Compound & Symmetry & Method & Result \\
\hline
MgMn$_{3}$Ru$_{3}$As$_{4}$ & P$\bar{6}$m2 & r²SCAN & nearest neighbours (Ru–As) 2.43 Å; nearest neighbours (Mn–As) 2.57 Å; nearest neighbours (Mg–As) 2.87 Å \\
C$_{14}$H$_{8}$N$_{2}$ & P2$_{1}$/c & r2SCAN+rVV10 & mean Bader basin volume (C) 9.8 Å³; mean Bader basin volume (H) 6.6 Å³; mean Bader basin volume (N) 16.4 Å³ \\
La$_{8}$RhAl$_{2}$ & Immm & r²SCAN & mean Bader charge (La) 0.66 e; mean Bader charge (Rh) -2.06 e; mean Bader charge (Al) -1.62 e \\
Sc5Mg4Pd2 & Pbam & r²SCAN & electrons per atom (filled shells, Sc 3d) 2.0; band centre from the Fermi level (filled shells, Sc 3d) -1.30 eV; electrons per atom (filled shells, Pd 4d) 9.3; band centre from the Fermi level (filled shells, Pd 4d) -3.71 eV \\